DFT results

Task: estimate the DFT-PBEsol result for ZrO2 in P4_2/nmc (tetragonal structure, in tension along [001], other stresses relaxed) (remark: the same calculation in r2SCAN missed its lab check; in r2SCAN an instability sets in before the peak).
Answer: ideal tensile strength (first peak of the true stress) 18.3 GPa

Task: estimate the DFT-r2SCAN result for the γ-line for a rigid shift of 1/2[1-10] on the (111) plane of Ge in Fd-3m (shuffle-set slip, 2×10²⁰ conduction electrons per cubic centimeter) (remark: not checked against measurements).
Answer: unstable stacking fault energy (also relaxed sideways) 1369 mJ/m² and fraction of the slip at the energy's maximum (also relaxed sideways) 0.5

Q: What does HSE06-D3(BJ)//r2SCAN+rVV10 give for the etch step (*Si)3Si• + Br2(g) → (*Si)3SiBr + Br(g) (the dangling bond taking Br from Br2) on Si(111) with every top Si atom bearing a single F (A = 1.15 nm² per surface cell) (remark: not checked against measurements)?
A: The desorption energy of the gaseous product is 0.22 eV.

Q: What does r2SCAN + T-matrix and Boltzmann transport give for P on Ga's site in ZnInGaO4 in R3m (ordered model, charge +2, no free-carrier scattering, 1e20 defects/cm³, averaged over directions) (remark: this method missed its lab check on dopants that give free carriers; the real, disordered material conducts heat much less well)?
A: The lattice thermal conductivity at 300 K (with only the defect's mass change) is 24.3 W/(m K).

Task: estimate the DFT-PBEsol result for the fcc Cu(001) / bcc Mo(001) junction (written bottom/top, 8:5 surface unit cells matched, mismatch strain up to 0.8%, each crystal twisted by 18° from the previous one (close-packed rows)) (remark: the same calculation in r2SCAN missed its lab check; an idealized interface).
Answer: work of adhesion (between the lower Cu and the upper Mo) 3.61 J/m²

Q: What does harmonic transition-state theory on RPBE//rev-vdW-DF2 give for the reaction Si(CH3)3(N(C(CH3)(NCH(CH3)2))(CH(CH3)2))* → Si(CH3)2(N(C(CH3)(NCH(CH3)2))(CH(CH3)2))* + CH3* on Cu(111) (remark: the surface itself rearranges; the reactant is unbound in this method, so this means little)?
A: The log10 of the forward rate constant in s⁻¹ (200 °C) is -18.8, the log10 of the forward rate constant in s⁻¹ (300 °C) is -13.6 and the log10 of the forward rate constant in s⁻¹ (400 °C) is -10.0.

Task: estimate the harmonic transition-state theory on optB88-vdW//rev-vdW-DF2 result for the reaction Sc(Cp)* → Sc* + (Cp)* on Al/Sc-terminated Al3Sc(111) (remark: the same calculation in rev-vdW-DF2 missed its lab check on barriers; a much lower path may exist; DFT didn't follow the whole path).
Answer: log10 of the forward rate constant in s⁻¹ (200 °C) -7.0, log10 of the forward rate constant in s⁻¹ (300 °C) -3.6, log10 of the forward rate constant in s⁻¹ (400 °C) -1.2 and log10 of the backward rate constant in s⁻¹ (300 °C, per site at unit coverages) 7.5

Task: estimate the DFT-r2SCAN result for a-GaZnO_x (Ga:Zn = 2:1) (remark: a learned potential made the glass).
Answer: share of Ga atoms with coordination number 4 77 %, share of Ga atoms with coordination number 5 23 % and share of Ga atoms with coordination number 6 1 %

Task: estimate the r2SCAN+rVV10 result for MoO2Cl2 adsorbed on a full inhibitor layer of trimethoxy(propyl)silane (bound by Si(nPr)(OMe)3 + H* → SiC5H13O2* + CH4O; 2.0 per nm²) on OH-terminated amorphous TiO2 (4.1 OH nm⁻²) (slab cell with a surface area of 1.46 nm²) (remark: not checked against measurements; one patch of a glass that a learned potential made).
Answer: molecular adsorption energy (negative if bound) -1.34 eV

Q: What does r2SCAN+rVV10 give for a short-circuited W(110)/Hf0.5Zr0.5O2(001)/W(110) capacitor with a polar Pca2_1 film (8 cation planes thick, ordered alloy, bcc W strained to fit the film, abrupt single-domain model, polarization counted from cubic fluorite, with 1/2 O added and 1/2 H added for each outermost cation at its top interface, polarized toward the top interface, at the interface that the polarization points away from) (remark: not checked against measurements)?
A: The areal density of contacts from the film's O to the electrode's W is 18.9 per nm², the shortest length of contacts from the film's O to the electrode's W is 2.07 Å, the mean length of contacts from the film's O to the electrode's W is 2.18 Å, the areal density of contacts from the film's Hf to the electrode's W is 15.1 per nm², the shortest length of contacts from the film's Hf to the electrode's W is 2.94 Å and the mean length of contacts from the film's Hf to the electrode's W is 3.51 Å.

Task: estimate the LAK with a full core hole on r2SCAN geometries result for a hydroxyl's O at interstitial H (charge +1) in a-In-Zn-O (cation ratio In:Zn = 1:3) (remark: such values missed their lab check; a learned potential made the glass; some sites include a lasting rearrangement of the glass).
Answer: onset of the O K-edge absorption (where the cross-section reaches 0.25 Mb, with 1 eV broadening, calibrated to ZnO's measured peak, mean over 15 sites) 533.46 eV, onset of the O K-edge absorption (where the cross-section reaches 0.25 Mb, with 1 eV broadening, calibrated to ZnO's measured peak, lowest of 15 sites) 532.92 eV, onset of the O K-edge absorption (where the cross-section reaches 0.25 Mb, with 1 eV broadening, calibrated to ZnO's measured peak, highest of 15 sites) 533.96 eV, scatter (1σ) of the onset of the O K-edge absorption (over 15 sites) 0.32 eV, onset of the O K-edge absorption (where the cross-section reaches 0.25 Mb, with 1 eV broadening, calibrated to ZnO's measured peak, mean over the 3 sites where it's bonded to 1 In and 2 Zn) 533.45 eV and onset of the O K-edge absorption (where the cross-section reaches 0.25 Mb, with 1 eV broadening, calibrated to ZnO's measured peak, mean over the 9 sites where it's bonded to 3 Zn) 533.61 eV

Q: What does DFT-HSE06 give for O_{N} in β-Si3N4 (3-fold Si-coordinated N site, mean distance 1.73 Å, total magnetic moment 0 μB for q = +1 and 1 μB for q = 0) (remark: one charge is never the lowest (negative U); such energies were too low in their lab check)?
A: The vertical photoionization energy (electron release from charge 0) is 4.37 eV and the vertical emission energy if radiative (hole capture at charge 0) is 1.40 eV.